Calculated properties

ZrCp2Me2 adsorbed on hydroxylated α-Al2O3(0001), with 15.3 bridging OH per nm², coverage 0.73 per nm², intact
functional: r2SCAN+rVV10
E_def(surface): 0.01 eV
adsorbate deformation energy: 0.06 eV
adsorbate-surface interaction energy relative to the deformed fragments: -0.95 eV
E_ads,nl (nonlocal dispersion part of the adsorption energy): -0.53 eV

AlMe3 adsorbed on α-cristobalite SiO2(101) with 4.9 single silanols per nm², coverage 0.61 per nm², intact
functional: r2SCAN+rVV10
E_def(surface): 0.26 eV
adsorbate deformation energy: 0.22 eV
adsorbate-surface interaction energy relative to the deformed fragments: -1.62 eV
E_ads,nl (nonlocal dispersion part of the adsorption energy): -0.25 eV